Computed values

formula	symmetry	functional	result
orthorhombic Tl2GeO3	No. 36	HISS	calculated HISS band gap 3.71 eV; calculated HISS minimum direct gap minus fundamental gap 0.29 eV
monoclinic ScIn5GaAl5O18	No. 8	HISS	calculated HISS band gap 5.53 eV